{"compound": "CuMnGaS4", "space_group": "P4122, #91", "method": "r²SCAN shifted to the HSE06 gap", "theoretical absorption threshold measured from the band-gap energy [eV]": 0.30, "threshold energy for direct absorption of 10 per micrometer [eV]": 1.28, "optical absorption coefficient for vertical transitions at a wavelength of 589 nm [per μm]": 52, "limiting efficiency of a 0.5-micrometre-thick solar cell based on the direct absorption spectrum [%]": 19.6}